Q: What does r²SCANh give for F₈Li₂OSTa₂ in P4/n, no. 85?
A: The ε_inf is 2.55, the minimum optical phonon frequency at q = 0 is 31 cm⁻¹ and the top of the phonon spectrum at Γ with the LO–TO correction applied is 997 cm⁻¹.

Q: What does r²SCAN give for KTiO(NO3)3 in P21?
A: The ε_inf is 2.70.

Q: What does r²SCAN give for thallium indium diselenide in R3̄m, no. 166?
A: The ε_inf is 10.79, the minimum optical vibrational frequency is 40 cm⁻¹, the top of the phonon spectrum at Γ with the LO–TO correction applied is 200 cm⁻¹, the refractive index for light polarised along the slowest principal axis is 3.59 and the average transverse effective charge of indium is 4.28 e.

Task: estimate the HSEsol result for Ga₄Se₄Si in I4̄, no. 82.
Answer: ε_inf 7.85, minimum optical phonon frequency at q = 0 82 cm⁻¹ and top of the phonon spectrum at Γ with the LO–TO correction applied 415 cm⁻¹

Q: What does HSE give for La₂O₁₂PbTi₄ in I4/mmm, no. 139?
A: The ε_inf is 5.60, the minimum optical phonon frequency at q = 0 is -114 cm⁻¹ and the top of the phonon spectrum at Γ with the LO–TO correction applied is 827 cm⁻¹.

Q: What does r²SCAN give for SiC3 in P63mc?
A: The ε_inf is 5.88, the minimum optical phonon frequency at q = 0 is 52 cm⁻¹, the top of the phonon spectrum at Γ with the LO–TO correction applied is 2264 cm⁻¹ and the mean polar phonon frequency is 423 cm⁻¹.

Task: estimate the r²SCAN result for GeInPSi in Pmn2₁, no. 31.
Answer: ε_inf 11.62

Q: What does r²SCAN give for Ga₁₁MgNb₃O₂₄ in Cm, no. 8?
A: The ε_inf is 4.29, the minimum optical vibrational frequency is 86 cm⁻¹, the top of the phonon spectrum at Γ with the LO–TO correction applied is 842 cm⁻¹, the max. principal BEC of Nb is 11.14 e and the refractive index for light polarised along the slowest principal axis is 2.25.

Task: estimate the r²SCAN result for Ag₂LiS₃SbSe in Pmn2₁, no. 31.
Answer: ε_inf 6.56, minimum optical phonon frequency at q = 0 27 cm⁻¹ and top of the phonon spectrum at Γ with the LO–TO correction applied 379 cm⁻¹

Q: What does r²SCAN give for GeO₄Ti in Pmmm, no. 47?
A: The ε_inf is 5.48, the minimum optical phonon frequency at q = 0 is 20 cm⁻¹, the top of the phonon spectrum at Γ with the LO–TO correction applied is 847 cm⁻¹ and the lowest polar phonon frequency is 20 cm⁻¹.

Task: estimate the r²SCANh result for O₁₆SiTi₇ in R32, no. 155.
Answer: ε_inf 6.28, minimum optical phonon frequency at q = 0 78 cm⁻¹ and top of the phonon spectrum at Γ with the LO–TO correction applied 832 cm⁻¹

Q: What does r²SCAN+U give for Al₂O₁₃V₄ in C2/m, no. 12?
A: The ε_inf is 5.44, the minimum optical phonon frequency at q = 0 is 86 cm⁻¹, the top of the phonon spectrum at Γ with the LO–TO correction applied is 1055 cm⁻¹, the lowest polar phonon frequency is 86 cm⁻¹ and the zero-frequency birefringence is 2.82.